Within HSE06, CsAcSe2 in P63/mmc is found to have a calculated VBM–CBM gap of 3.32 eV.
Within HSE06, PbB$_2$HfO$_6$ in R-3 is found to have a calculated smallest valence-to-conduction band gap at the same k-point of 5.850 eV.
Within SevenNet-l3i5 (machine-learned potential), BaZrSb$_2$O$_8$ in P-3m1 is found to have a B$_0$ of 50 GPa.
Within HLE17, Al$_2$S$_2$Se in C2/m (remark: doubtful) is found to have an average electron effective mass of 0.78 m_e.
CF$_5$NS$_2$ in P-1 (under 2 GPa) was studied in rVV10, where its lowest zone-center optical phonon frequency (negative if imaginary) equals 51.45 cm-1.
Ga$_2$B$_2$As$_3$Sb in R3m was studied in HSEsol, where its mean atomic volume equals 18.8 Å³/atom.
SrGaB$_2$O$_6$ in R-3 (biaxially strained by -0.5% in the (0001) plane) was studied in PET-OMat-S (machine-learned potential), where its E$_{strained}$ − E$_{unstrained}$ equals 0.399 meV atom⁻¹ and its avg. in-plane stress (+ = tension) equals -1.083 GPa.
Y$_5$RuAl$_4$ in P4/mmm was studied in PBEsol, where its mean atomic volume equals 21.9 Å³/atom.
Mg$_2$PbSnSe$_4$ in P2/m was studied in PBEsol, where its formation energy from the elements equals -0.83 eV per atom.
CuAgHgGeS$_3$Te in P1 was studied in r2SCAN, where its maximum zone-centre vibrational frequency of the computational cell equals 354.8 cm-1 and its energy of mixing ΔE$_{mix}$ (reference states: Ag$_2$HgGeS$_3$Te and Cu$_2$HgGeS$_3$Te, both in space group Cm) equals -0.538 meV atom⁻¹.
NaCd2GaS4 in I-42m was studied in PBEsol, where its directionally averaged hole effective mass (harmonic mean) equals 0.442 m_e, its shear modulus (VRH average) equals 15.19 GPa, its VRH-averaged elastic modulus E equals 41.39 GPa, its C11 equals 74.50 GPa, its C12 equals 45.22 GPa and its C13 equals 45.25 GPa.
Mg$_2$ZnO$_3$ in P-3m1 (same cell size and shape as Mg$_2$CdO$_3$) was studied in HSE06, where its calculated VBM–CBM gap equals 4.02 eV.